DFT results

BiClMnS₂ (space group Pnma, No. 62) | r²SCAN | highest phonon frequency 318 cm-1 | highest longitudinal phonon frequency at gamma 318 cm-1 | mean phonon frequency 162 cm-1 | Debye temperature of the mean phonon frequency 310 K | widest phonon gap 0 cm-1 | zero point energy 30.1 meV/atom
AlBa₂S₅Sc (space group Cmc2₁, No. 36) | r2SCAN+rVV10 and r2SCAN | elastic constant (C11) 108 GPa | elastic constant (C12) 30.2 GPa | elastic constant (C13) 35.2 GPa | elastic constant (C22) 65.7 GPa | elastic constant (C23) 40.1 GPa | elastic constant (C33) 69.3 GPa
N₃WY (space group P2₁/m, No. 11) | r2SCAN+SOC | undoped Seebeck coefficient (900 K) -271 μV/K
MnO₆PdSr₂ (space group R3̄, No. 148) | r2SCAN+U | mean phonon frequency (Sr) 144 cm-1 | mean phonon frequency (Mn) 278 cm-1 | mean phonon frequency (Pd) 241 cm-1 | mean phonon frequency (O) 372 cm-1
Bi₂O₉Si₃ (space group P6₃/m, No. 176), at 600 K | r²SCAN | lattice thermal conductivity 1.6 W/(m K) | isotopically pure lattice thermal conductivity 1.6 W/(m K) | lattice thermal conductivity in 100 nm grains 1.3 W/(m K) | lattice thermal diffusivity 0.60 mm²/s | isochoric heat capacity 2.64 MJ/(m³ K) | heat capacity weighted anharmonic linewidth percent of frequency 5.0
F₇HfY (space group P2₁, No. 4), mobile electrons | r2SCAN+SOC | Seebeck coefficient at 300 K (doping 1e+18 per cm³) -632 μV/K | Seebeck coefficient at 300 K (doping 1e+19 per cm³) -434 μV/K | Seebeck coefficient at 300 K (doping 1e+20 per cm³) -242 μV/K | Seebeck coefficient at 300 K (doping 1e+21 per cm³) -88 μV/K
ordered Ba₀.₅Sr₀.₅WO₄ (space group I4̄m2, No. 119) | r²SCAN | largest longitudinal e 0.05 C/m² | largest longitudinal d 1.4 pC/N | largest shear d 3.6 pC/N | size of hydrostatic d 0.0 pC/N | largest longitudinal g 23.6 mV m/N | largest thickness coupling k2 0.0 %
ErBi2O4Cl (space group P4/mmm) | HSE | electronic permittivity 4.84 | refractive index 2.20 | birefringence 0.139 | reflectance below the gap 0.141 | electronic polarisability 17.7 Å³ per formula unit
In2TeS2 (space group I41md) | r²SCAN | refractive indices for light polarised (across c) 2.372 | refractive indices for light polarised (along c) 2.311
tin tetraborate (SnB₄O₇) (space group Pmn2₁, No. 31), mobile electrons | r2SCAN+SOC | highest power factor over relaxation time (300 K) 3.3 ×10¹⁰ W/(m K² s) | highest power factor over relaxation time (600 K) 9.4 ×10¹⁰ W/(m K² s) | highest power factor over relaxation time (900 K) 15 ×10¹⁰ W/(m K² s)
AsBaMgPSr (space group Cmc2₁, No. 36), p-type carriers | r2SCAN+SOC | highest power factor over relaxation time (with a coefficient of at least 100 microvolt per K, 300 K) 6.9 ×10¹⁰ W/(m K² s)
P₃Sr (space group C2/m, No. 12), at 600 K | r²SCAN | frequency below which heat is carried in 100 nm grains (50%) 54 cm-1 | frequency below which heat is carried in 100 nm grains (90%) 123 cm-1
MgAlCrO4 (space group Imma) | r2SCAN+U | isochoric specific heat at 298 K 0.711 J/(g K)
AgAlSSe (space group I2₁2₁2₁, No. 24) | r²SCAN | rms displacement along one axis at 298 K (Ag) 0.178 Å | rms displacement along one axis at 298 K (Al) 0.107 Å | rms displacement along one axis at 298 K (Se) 0.119 Å | rms displacement along one axis at 298 K (S) 0.115 Å
InSeTe (space group P2₁/c, No. 14) | r2SCAN+rVV10 and r2SCAN | strongest infrared line 177 cm-1 | strongest infrared line's intensity 115 km/mol | total infrared intensity 499 km/mol | highest polar longitudinal frequency 198 cm-1
Li3CrF6 (space group Pna21) | r2SCAN+U and HSE06 | largest shear thickness coupling k2 0.9 % | largest clamped film e31f 0.16 C/m² | largest harvesting figure 0.4 GPa